Computed values

PET-OMat-S (machine-learned potential) gives BaIrGa2 intermetallic (R-3m, no. 166) a VRH shear modulus G of 23.59 GPa, an E_Hill of 62.81 GPa, a second-order elastic constant C11 of 132.5 GPa, a second-order elastic constant C12 of 71.59 GPa, a second-order elastic constant C13 of 24.26 GPa and a second-order elastic constant C33 of 85.57 GPa. HSE06 predicts that Ba2Zn2SiGe (P-6m2, no. 187) has a near-Fermi-level density of states (DOS, window half-width ≈ 0.2 eV) of 0.129 states/eV per atom, a VRH shear modulus G of 33.90 GPa, an E_Hill of 81.25 GPa, a second-order elastic constant C11 of 100.9 GPa, a second-order elastic constant C12 of 18.62 GPa and a second-order elastic constant C13 of 24.56 GPa. LDA gives the barium strontium oxide BaSrO4 (Pmmm, no. 47) (1 + 1 superlattice) an E_f of -2.24 eV/atom. r2SCAN gives the cesium lead fluoride Cs2PbF6 (P-3m1, no. 164) (at 4.5 GPa) a lowest ω_opt(Γ) (< 0 if imaginary) of 81.85 cm⁻¹, an average electronic part of the relative permittivity of 2.535, a long-wavelength index of refraction (isotropic average) of 1.592 and a linear birefringence (e-ray index minus o-ray index) of -0.024. PBEsol gives LaSc2In3 intermetallic (P4/mmm, no. 123) a near-Fermi-level density of states (DOS, window half-width ≈ 0.2 eV) of 0.639 states/eV per atom, a VRH shear modulus G of 27.53 GPa, an E_Hill of 72.46 GPa, a second-order elastic constant C11 of 73.78 GPa, a second-order elastic constant C12 of 60.90 GPa and a second-order elastic constant C13 of 58.15 GPa. r²SCAN+rVV10 gives Rh4S3OCl4 (P3m1, no. 156) a volume per atom of 18.3 Å³/atom. r²SCAN+D3(BJ)-ATM gives Cs2K2Cd4As3P (Cm) a hole eff. mass (directional harmonic avg.) of 0.078 m_e and a ΔE_mix vs. P-3m1 CsKCd2P2 and P-3m1 CsKCd2As2 of 2.092 meV per atom. HSE06 predicts that In2Si2O7 (C2/m) (+2% uniaxial strain along [001], other dimensions held) has a calculated minimum direct energy gap of 4.671 eV, a strain energy of 3.623 meV per atom and a uniaxial tensile stress (negative in compression) of 4.808 GPa.